Calculated properties

We ran r²SCAN on Y4Al3Sn (space group Pmm2) and found that its density of electronic states at εF is 0.57 per eV per atom. We ran r²SCAN on CaZrZn17 (space group R3m) and found that its density of electronic states at εF is 0.23 per eV per atom.